1. Sc₂AgSi₃ (Fmmm): r²SCAN Im ε_inter at ħω = 3 eV 14, Im ε_inter at ħω = 5 eV 8.8
2. ScAuAl₂ (Cmcm): r²SCAN electronic density of states at the Fermi level N(EF) 0.46 per eV per atom
3. RbMnIO6 (P312): r2SCAN shifted to the HSE06 gap ordinary refractive index at 589 nm 1.99, refractive index for 589 nm light polarised parallel to the c-axis 1.80
4. BaCaAg₄In₂ (R3̄m): r²SCAN unscreened plasma energy of the conduction electrons 4.93 eV, smallest eigenvalue of the unscreened plasma frequency tensor 2.75 eV, energy of the lowest plasmon mode 8.22 eV, plasmonic quality factor −ε1/ε2 at 633 nm 1.2, solar-weighted absorptance of an optically thick sample 33 %, daylight transmission at 10 nm thickness 49 %
5. Y₂Ga (I4/mcm): r²SCAN 400–700 nm absorption cross section per volume of a sphere in water in the small-particle limit 23 μm²/μm³, 700–1350 nm absorption cross section per volume of a sphere in water in the small-particle limit 8.9 μm²/μm³
6. Ti₆Ir₅Zn (C2/m): r²SCAN unscreened plasma frequency 2.43 eV, √⟨v_F²⟩ 2.89 ×10⁵ m/s, electrical resistivity times electron MFP 25.5 ×10⁻¹⁶ Ω m², lowest plasma frequency ωp 1.94 eV, largest intraband plasma frequency 2.87 eV, ρλ along the most favorable axis 18.7 ×10⁻¹⁶ Ω m²
7. Rb3Ce2YTe6 (C2/m): r2SCAN+rVV10 net magnetization 0.00 μB/atom
8. Na3Sc3RuO8 (R-3m): r²SCAN conduction-band density-of-states effective mass 13 mₑ, electron effective density of states (Nc) at 300 K 1.1e+21 cm⁻³, CB1–CB2 separation within the CBM spin channel 0.00 eV, hole effective mass 5.3 mₑ, valence-band density-of-states effective mass 5.8 mₑ, Nv at 300 K 3.5e+20 cm⁻³
9. V3GaN (Cmcm): r²SCAN electric field gradient Vzz at Ga 6.77 ×10²¹ V/m², gallium electric field gradient (EFG) asymmetry parameter 0.37, absolute value of the nuclear quadrupole coupling constant of gallium 28.0 MHz, frequency of the uppermost Ga NQR line 14.3 MHz, electric field gradient Vzz at N -0.86 ×10²¹ V/m², nitrogen electric field gradient (EFG) asymmetry parameter 0.60
10. K₂Zr(OH)₆ (R3̄): r²SCAN computed E_gap 5.83 eV
11. Ti4SiC2As (P-6m2): r²SCAN B0 175 GPa
12. Ti₅FeIr₄ (P4/mmm): r²SCAN ρλ along the worst axis 12.1 ×10⁻¹⁶ Ω m², transport spin polarisation 20 %
13. FeTa2O6 (P42/mnm): r2SCAN+U shifted to the HSE06 gap n(0) 2.24, high-frequency dielectric constant 5.02, n(589 nm) 2.33, long-wavelength Δn 0.075, birefringence (λ = 589 nm) 0.091, direct absorption onset at α = 1 μm⁻¹ 3.09 eV; vs measured: refractive index = 2.27 (tapiolite, at 671 nm)
14. YHf2In4 (I4/mmm): r²SCAN Im ε_inter at ħω = 3 eV 13, Im ε_inter at ħω = 5 eV 11
15. SrScCu₁₀ (Pmmm): r²SCAN single-crystal elastic constant C11 197 GPa, single-crystal elastic constant C12 83.2 GPa, single-crystal elastic constant C13 72.9 GPa, single-crystal elastic constant C22 158 GPa, single-crystal elastic constant C23 78.6 GPa, single-crystal elastic constant C33 155 GPa
16. KGdCl4 (P-1): r2SCAN+rVV10 distance to the convex hull 20 meV/atom, E_coh 4.33 eV per atom, mass density 3.43 g/cm^3
17. YV₂Co₂ (I4/mmm): r²SCAN Y 4d PDOS at EF (states/eV/Y atom) 0.64, V 3d PDOS at EF (states/eV/V atom) 0.83, Co 3d PDOS at EF (states/eV/Co atom) 0.33
18. PaPuS3 (Pnma): r²SCAN shortest Pa–S distance 2.76 angstrom, shortest Pu–S distance 2.81 angstrom
19. SrMg₆Ni₆ (Immm): r²SCAN computed E_gap 0.00 eV
20. Pb2HgO2(SO4) (P-1): r2SCAN with spin–orbit coupling spin splitting of the valence band 0.00 meV, valence-band spin-splitting coefficient α 0.00 eV Å, magnitude of the conduction-band spin splitting 0.00 meV, spin-splitting strength α in the conduction band 0.00 eV Å
21. ScMg₂Co₉ (R3̄m): r²SCAN mass density 6.61 g/cm^3
22. K₂S₂O₈ (P1̄): r²SCAN mean Bader basin volume V_Bader of K 19.9 Å^3, mean Bader basin volume V_Bader of S 3.8 Å^3, mean Bader basin volume V_Bader of O 16.8 Å^3
23. Cs₂MgPo₂ (Ibam): r2SCAN+rVV10 shortest Mg–Po distance 2.90 angstrom, shortest Cs–Po distance 3.92 angstrom
24. InTaS₂ (P6₃/mmc): r2SCAN+rVV10 electronic density of states at the Fermi level N(EF) 0.36 per eV per atom
25. Sr₄RhAu (P4/mmm): r²SCAN DOS at EF with SOC 0.17 per eV per atom
26. BaAg₆F₁₂ (R3̄m): r²SCAN largest sphere-integrated spin magnetic moment 0.22 μB
27. Zn₅Te₄S (Imm2): r2SCAN+rVV10 shifted to the HSE06 gap n(0) 2.67, high-frequency dielectric constant 7.15, n(589 nm) 2.94, long-wavelength Δn 0.018, birefringence (λ = 589 nm) 0.014, direct absorption onset at α = 1 μm⁻¹ 2.26 eV
28. La2Pd4GaSn (P-3m1): r²SCAN absolute value of the nuclear quadrupole coupling constant of gallium 44.0 MHz, frequency of the uppermost Ga NQR line 22.0 MHz, electric field gradient Vzz at Sn 7.75 ×10²¹ V/m², tin electric field gradient (EFG) asymmetry parameter 0.00
29. YPtIn₆ (P4/mmm): r²SCAN Bader partial charge averaged over Y sites 1.59 e, Bader partial charge averaged over Pt sites -1.30 e, Bader partial charge averaged over In sites -0.05 e
30. RbYVCl₆ (P3̄1c): r2SCAN+U+rVV10 Bader partial charge averaged over Rb sites 0.89 e, Bader partial charge averaged over Y sites 2.19 e, Bader partial charge averaged over V sites 1.45 e, Bader partial charge averaged over Cl sites -0.75 e
31. Ba₂SrIrO₆ (Fm3̄m): r²SCAN conduction-band density-of-states effective mass 1.3 mₑ, electron effective density of states (Nc) at 300 K 3.8e+19 cm⁻³, CB1–CB2 separation within the CBM spin channel 0.46 eV, hole effective mass 2.7 mₑ, valence-band density-of-states effective mass 3.4 mₑ, Nv at 300 K 1.5e+20 cm⁻³
32. Y₂Rh₂ZnAl (Ibam): r²SCAN atomic volume 19.3 Å³ per atom